Calculated properties

## tin(II) oxide (space group Pmn21), +1% uniaxial strain along [001], other dimensions held
PBEsol+D3(BJ) results
remark: doubtful: it relaxed to a cell whose proportions differ from the given one's by over 8%; without LO-TO splitting
highest phonon wavenumber at q = 0 (without LO–TO splitting): 457 cm^-1

## C15 ScAl2 (space group Fd-3m), at 5 GPa
GGA-PBEsol results
remark: without LO-TO splitting
highest phonon wavenumber at q = 0 (without LO–TO splitting): 512 cm^-1